* MnVCl<sub>6</sub> (P1, no. 1): r2SCAN+U+rVV10 magnitude of the V quadrupole coupling constant 9.85 MHz, maximum vanadium nuclear quadrupole resonance (NQR) frequency 2.11 MHz
* C<sub>13</sub>H<sub>10</sub>Cl<sub>2</sub>N<sub>2</sub>PdS (P-1, no. 2): r2SCAN+rVV10 C 2p electron count per atom (filled states) 2.8, normalized first moment of the occupied C 2p projected density of states about the VBM -4.93 eV, S 3p electron count per atom (filled states) 3.9, normalized first moment of the occupied S 3p projected density of states about the VBM -3.64 eV, Cl 3p electron count per atom (filled states) 5.3, normalized first moment of the occupied Cl 3p projected density of states about the VBM -2.47 eV
* Y<sub>4</sub>GeSb<sub>2</sub>Se (P2/m, no. 10): r2SCAN+rVV10 reflectivity for light of wavelength 450 nm 34 %, reflectivity for light of wavelength 550 nm 37 %, reflectivity for light of wavelength 633 nm 38 %, reflectivity for light of wavelength 650 nm 38 %
* Ti<sub>5</sub>PtZn<sub>2</sub> (I4/mmm, no. 139): r2SCAN meta-GGA electronic density of states at the Fermi level N(E<sub>F</sub>) 0.85 per eV per atom
* Ti<sub>3</sub>Cu<sub>2</sub>Ga<sub>4</sub> (C2/m, no. 12): r2SCAN meta-GGA average QTAIM atomic volume of Ti 11.3 Å3, average QTAIM atomic volume of Cu 15.0 Å3, average QTAIM atomic volume of Ga 17.0 Å3
* Ti<sub>3</sub>PO<sub>2</sub> (P-3m1, no. 164): r2SCAN meta-GGA volume-specific absorption cross-section σ<sub>abs</sub>/V of a small sphere in H₂O (400–700 nm) 27 μm²/μm³, volume-specific absorption cross-section σ<sub>abs</sub>/V of a small sphere in H₂O (700–1350 nm) 3.7 μm²/μm³
* CsNpTe<sub>2</sub> (P6<sub>3</sub>/mmc, no. 194): r2SCAN+rVV10 normalized first moment of the occupied Te 5s projected density of states about the VBM -10.84 eV, Te 5p electron count per atom (filled states) 4.7, normalized first moment of the occupied Te 5p projected density of states about the VBM -2.33 eV
* Zn3V9O16 (C2): r2SCAN+U Zn 3d electron count per atom (filled states) 9.9, normalized first moment of the occupied Zn 3d projected density of states about the VBM -6.50 eV, V 3d electron count per atom (filled states) 3.2, normalized first moment of the occupied V 3d projected density of states about the VBM -2.72 eV, O 2p electron count per atom (filled states) 5.1, normalized first moment of the occupied O 2p projected density of states about the VBM -5.12 eV
* CaTa<sub>6</sub>Sn<sub>6</sub> (P6/mmm, no. 191): r2SCAN meta-GGA imaginary part of the dielectric constant due to interband transitions at 3 eV 14, imaginary part of the dielectric constant due to interband transitions at 5 eV 13
* LaRuIn (Pnma, no. 62): r2SCAN meta-GGA La 5d PDOS at E<sub>F</sub> (states/eV/La atom) 0.36, La 4f PDOS at E<sub>F</sub> (states/eV/La atom) 0.062, Ru 4d PDOS at E<sub>F</sub> (states/eV/Ru atom) 0.55, In 5s PDOS at E<sub>F</sub> (states/eV/In atom) 0.052, In 5p PDOS at E<sub>F</sub> (states/eV/In atom) 0.28
* Ba<sub>2</sub>PtIn (Cm, no. 8): r2SCAN+rVV10 elastic tensor component C<sub>46</sub> 1.5 GPa
* Y<sub>5</sub>GeSe<sub>4</sub> (I4/m, no. 87): r2SCAN meta-GGA V/N 24.3 Å³/atom
* Ca<sub>2</sub>Zn<sub>15</sub>Ga<sub>2</sub> (R-3m, no. 166): r2SCAN meta-GGA volume-specific absorption cross-section σ<sub>abs</sub>/V of a small sphere in H₂O (400–700 nm) 8.0 μm²/μm³, volume-specific absorption cross-section σ<sub>abs</sub>/V of a small sphere in H₂O (700–1350 nm) 3.2 μm²/μm³
* TiP<sub>3</sub>O<sub>9</sub> (Cc, no. 9): r2SCAN+U shifted to the HSE06 gap index of refraction along b at a wavelength of 589 nm 1.63, n(589 nm) at 48° from c 1.65, refractive index n at 11° from [100] (λ = 589 nm) 1.66
* YNi<sub>4</sub>Ag (F-43m, no. 216): r2SCAN meta-GGA nearest-neighbour Ni–Ni distance 2.43 Å, nearest-neighbour Ni–Ag distance 2.87 Å, nearest-neighbour Y–Ni distance 2.87 Å
* Ba<sub>2</sub>Zn<sub>3</sub>Al<sub>2</sub> (C2/m, no. 12): r2SCAN meta-GGA unscreened Drude plasma frequency ħω_p 3.82 eV, minimum unscreened plasma energy over polarizations 3.19 eV, lowest plasmon energy 10.36 eV, localised surface plasmon Q factor (−ε<sub>1</sub>/ε<sub>2</sub>) for 633 nm light 0.31, solar-weighted absorptance of an optically thick sample 38 %, daylight transmittance of a 10 nm film 26 %
* Ba3ZnPtO6 (R-3c): r2SCAN meta-GGA ab-plane effective electron mass 7.5 m_e, c-axis electron effective mass 6.9 m_e
* Zr6Ru7Ga16 (Fm-3m): r2SCAN meta-GGA formation energy -0.52 eV/atom
* Ti<sub>2</sub>V<sub>2</sub>Mo<sub>3</sub> (C2/m, no. 12): r2SCAN meta-GGA bulk modulus B<sub>0</sub> 167 GPa
* Li2MnRuO6 (C2): r2SCAN+U average QTAIM atomic volume of Li 3.1 Å3, average QTAIM atomic volume of Mn 6.6 Å3, average QTAIM atomic volume of Ru 9.4 Å3, average QTAIM atomic volume of O 13.6 Å3
* U<sub>4</sub>PSe<sub>3</sub> (P2/m, no. 10): r2SCAN meta-GGA resistivity–mean free path product along the worst axis 111 ×10⁻¹⁶ Ω m²
* Ag<sub>2</sub>CuAsS<sub>4</sub> (I-4, no. 82): r2SCAN meta-GGA ab-plane effective electron mass 0.16 m_e, c-axis electron effective mass 0.15 m_e
* Ca<sub>2</sub>TaMoO<sub>6</sub> (C2/m, no. 12): r2SCAN+U bulk modulus divided by modulus of rigidity 2.21, P-wave velocity V<sub>P</sub> 6.84 km s⁻¹, transverse sound velocity 3.63 km s⁻¹, average speed of sound 4.06 km s⁻¹, Θ<sub>D</sub> 522 K, glass limit of κ<sub>lat</sub> 1.5 W/(m·K)
* Sr<sub>4</sub>ScTi<sub>3</sub>O<sub>12</sub> (Im-3m, no. 229): r2SCAN meta-GGA volume-specific absorption cross-section σ<sub>abs</sub>/V of a small sphere in H₂O (400–700 nm) 0.18 μm²/μm³, volume-specific absorption cross-section σ<sub>abs</sub>/V of a small sphere in H₂O (700–1350 nm) 0.82 μm²/μm³